crystalline Ru3Ni on amorphous HfO2 with 2 O/nm² between them by r2SCAN (remark: a learned potential made the glass) → work function Φ of the detached electrode 5.471 eV, rigid work of separation 1.725 J/m²
crystalline NbZrC2 on amorphous ZrO2 with 4.5 O/nm² between them by r2SCAN (remark: a learned potential made the glass) → work function Φ of the detached electrode 4.770 eV
Ti₃Pd in contact with a-ZrO₂ by r2SCAN (remark: a learned potential made the glass) → work function Φ of the detached electrode 3.691 eV, rigid work of separation 4.061 J/m²
crystalline TaWC₂ in contact with a-HfO₂, with 7 interfacial O atoms per nm² by r2SCAN (remark: a learned potential made the glass) → work function Φ of the detached electrode 5.476 eV